Simulation summary

When tetragonal Sn3Sc7N2 (I4/mmm, #139) is calculated with r2SCAN meta-GGA, the elastic constant C11 is 200 GPa, the elastic constant C12 is 49.8 GPa, the elastic constant C13 is 46.6 GPa, the elastic constant C33 is 191 GPa, the elastic constant C44 is 35.9 GPa and the elastic constant C66 is 76.4 GPa.

When rhombohedral C8H24F6N2Tc (R-3, #148) is calculated with r²SCAN+rVV10, the elastic constant C15 is -0.2 GPa.

We ran r2SCAN meta-GGA on triclinic YSc3B4O12 (P-1, #2) and found that its elastic constant C45 is -2.9 GPa, its elastic constant C46 is -5.2 GPa and its elastic constant C56 is -7.1 GPa.

When HfZrZn3 (Cmcm) is calculated with r2SCAN meta-GGA, the elastic constant C11 is 169 GPa, the elastic constant C12 is 82.1 GPa, the elastic constant C13 is 88.9 GPa, the elastic constant C22 is 215 GPa, the elastic constant C23 is 60.8 GPa and the elastic constant C33 is 217 GPa.

We ran r2SCAN meta-GGA on tetragonal Rh2CoTi3 (P4/mmm, #123) and found that its elastic constant C11 is 218 GPa, its elastic constant C12 is 177 GPa, its elastic constant C13 is 166 GPa, its elastic constant C33 is 266 GPa, its elastic constant C44 is 72.2 GPa and its elastic constant C66 is 75.1 GPa.

When orthorhombic CoCrP2 (Pmc21, #26) is calculated with r2SCAN meta-GGA, the elastic constant C11 is 230 GPa, the elastic constant C12 is 105 GPa, the elastic constant C13 is 80.8 GPa, the elastic constant C22 is 342 GPa, the elastic constant C23 is 105 GPa and the elastic constant C33 is 345 GPa.

When monoclinic PtPd4Nb2 (C2/m, #12) is calculated with r2SCAN meta-GGA, the elastic constant C11 is 333 GPa, the elastic constant C12 is 184 GPa, the elastic constant C13 is 145 GPa, the elastic constant C22 is 299 GPa, the elastic constant C23 is 212 GPa and the elastic constant C33 is 284 GPa.

We ran r²SCAN+rVV10 on monoclinic CuBr2 (C2/m, #12) and found that its elastic constant C46 is -1.2 GPa.